Computed values

DFT-PBEsol run on ordered YSc₀.₅In₀.₅N₂ [Cm, #8], (001) plane strained biaxially by +2%, remaining dimensions unchanged finished: mean nearest-neighbor separation = 2.317 Å, shortest In nearest-neighbour distance = 2.347 Å, maximum distance from In to its first-shell neighbors = 2.550 Å
SevenNet-l3i5 (machine-learned potential) run on MgCuO2 [Cm] (remark: without LO-TO splitting) finished: highest phonon wavenumber at q = 0 (without LO–TO splitting) = 536 cm-1
DFT (r2SCAN) run on h-scandium mononitride [P6₃/mmc, #194], input structure: wurtzite (B4) (remark: doubtful: it includes the strain energy of another functional's geometry) finished: structural energy difference relative to the P63/mmc form = 0.24 meV per atom
MACE-MPA-0 (machine-learned potential) run on Ge5Si7 [Cm] (remark: without LO-TO splitting) finished: highest phonon wavenumber at q = 0 (without LO–TO splitting) = 399 cm-1